Calculated properties

| Formula | Symmetry | Theory | Remark | Mean distance from the Li site to its 8 nearest neighbours [Å] |
|---|---|---|---|---|
| Li2La2Mg2Si3Ge | C2 | r2SCAN meta-GGA | - | 2.871 |
| KLiAl2Si2 | P4mm | r2SCAN meta-GGA | doubtful | 2.907 |